Simulation summary

formula  theory  remark  transition-state Ta–O bond length for the bond being broken [angstrom]  TS imaginary mode frequency with a frozen slab (absolute value) [cm⁻¹]  net Bader charge on the adsorbate in the activated complex [e]  ΔE_ZPE‡ for the forward reaction [eV]
reaction TaCp(CO)3* → TaCp(CO)2* + CO* on Si-terminated TaSi2(10-12)  rev-vdW-DF2  the barrier may be far too high, as the path may not begin at the reactant's lowest pose; an earlier saddle may be higher  2.78  99  -0.17  -0.01